Computed values

| crystal | case | method | Wiberg index of the scissile B–N bond to the leaving group | charge of the central B in Knizia's intrinsic atomic orbital scheme [e] | IAO partial charge of the leaving nitrogen atom [e] | B-F WBO (newly formed bond) |
|---|---|---|---|---|---|---|
| first intermediate in the aqueous cleavage of the B-N bond of B(NH2)2-NHB(NH2)2 (a cluster model of boron nitride) by HF2⁻ | 3 further explicit waters, etchant at 1 mol/L, associative path; at this point: adduct | ωB97M-V/SMD//B3LYP-D4 | 0.86 | 0.83 | -0.88 | 0.67 |